Computed values

(110) Sc$_2$CN surface in P4/mmm, 4.6 Å thin film / PBE / mean nearest-neighbour (NN) spacing 2.209 angstrom / vertical distance between the film's topmost and bottommost nuclei 2.379 angstrom / smallest interatomic separation 2.131 angstrom
Al$_4$PBi$_2$Sb in I$\bar{4}$2m / HSE06 / calculated band gap E$_g$ 1.14 eV
(11$\bar{2}$0) silicon-XII surface, 16.4-Å-thick slab passivated with hydrogen / r2SCAN / surface formation energy with respect to the bulk and H$_2$ molecules 0.065 J m⁻²
(100) Ga$_2$AlP$_3$ surface in Imm2, 5.8 Å thin film / PET-OMAD-S (machine-learned potential) / surface energy γ 0.97 J m⁻²
half-Heusler TiCoAs in F$\bar{4}$3m, V$_{\mathrm{Ti}}^{0}$, 24-site supercell, all Δμ = 0 relative to the elemental phases / PW91 / defect formation energy 3.88 eV
ScPb2NbO6 in Amm2 / LDA / a-axis lattice constant 7.971 angstrom / b 5.730 angstrom / c lattice constant 5.812 angstrom
Ge$_7$Si$_5$ in P3m1, B$_{\mathrm{Si}}$ (site 4 of 5), substituted fraction x = 1/15 / LDA / calculated E$_{gap}$ (HOMO-LUMO) 0.000 eV
(100) ordered RhGe$_{0.5}$Si$_{0.5}$ surface in Pmn2$_1$, 4.8 Å thin film / PET-OMat-S (machine-learned potential) / surface energy γ 1.50 J m⁻²
Si$_2$CGe in Cm, V$_{\mathrm{C}}^{0}$, (10$\bar{1}$0) biaxial strain ε = +2% (indexed on the ordered crystal's axes), 32 atoms per cell / PBE / DOS within ~0.4 eV of E$_F$ 0.172 states/eV per atom
In$_2$Ga$_2$AlAs$_5$ in Cm / PET-OMat-S (machine-learned potential) / heat of formation -0.31 eV atom⁻¹
Li3Bi in P63/mmc / LDA / calculated widest DOS gap near the Fermi level E$_F$ 0.291 eV / calculated E$_{gap}$ (HOMO-LUMO) 0.291 eV [lab value: Li3Bi (Fm-3m): band gap = 0.7 eV (thermal gap)]
(001) rock salt indium arsenide surface, 14.4 Å thin film / LDA / work function Φ 4.87 eV [lab value: InAs (F-43m): work function = 5.07 eV]
rock salt hafnium carbide, V$_{\mathrm{C}}^{0}$, 32-atom supercell, C-rich conditions / MACE-MPA-0 (machine-learned potential) / defect formation energy 1.50 eV
TeO$_2$ (tellurium dioxide) in P2$_1$2$_1$2$_1$, (010) surface plane, 7.4 Å thin film / PBEsol / conduction band minimum below the vacuum level 2.65 eV
(001) cubic strontium disilicide surface, 8.1 Å thin film / LAK (remark: doubtful: it includes the strain energy of another functional's geometry) / surface energy γ 0.90 J m⁻²
AlSb (aluminum antimonide), V$_{\mathrm{Sb}}^{0}$, supercell of 32 atoms / PBE (remark: doubtful) / net magnetic moment of the simulation cell (spin only) 0.333 μ_B / highest spin moment of any atom 0.015 μ_B
CeTe$_3$ (cerium tritelluride) in Cmcm, 2D slab, layer number N = 1 / LDA (remark: doubtful) / DOS within ~0.2 eV of E$_F$ 2.756 states/eV per atom
(010) oP10-iron tetraboride surface, 7.9 Å thin film / LDA / DOS within ~0.2 eV of E$_F$ 0.362 states/eV per atom / spin polarization around the Fermi energy -9.03 % / highest spin moment of any atom 0.287 μ_B
SnSi3O8 in Pmmm / PBEsol / a-axis lattice constant 2.816 angstrom / b 6.159 angstrom / c lattice constant 6.214 angstrom / mass density 5.099 g/cm³ / mean nearest-neighbour (NN) spacing 1.806 angstrom / average distance from Si to its 6 nearest neighbors 1.829 angstrom
Si3C in Imm2, (110) surface, 6.5 Å film / Tersoff (force field) / surface energy γ 2.13 J m⁻²
(111) CuAl$_3$ surface in Pm$\bar{3}$m, 9.0 Å thin film / LDA (remark: doubtful: it includes the strain energy of another functional's geometry) / surface energy γ 0.93 J m⁻²
Ag (silver), Hg$_{\mathrm{Ag}}$, substituted fraction x = 1/27 / PBE / a-axis lattice constant 4.160 angstrom / mean dopant–neighbour distance over the 12 closest atoms 2.966 angstrom / volumetric strain based on volume per atom 1.026 %
HfTiCSi in Pmn21, (100) surface, 9.1 Å film / SevenNet-0 (machine-learned potential) / surface energy γ 2.10 J m⁻²
L10 PtFe in P4/mmm, (110) surface, 3.8 Å film / PBEsol / DOS within ~0.2 eV of E$_F$ 0.976 states/eV per atom / spin polarization around the Fermi energy -56.95 % / highest spin moment of any atom 3.025 μ_B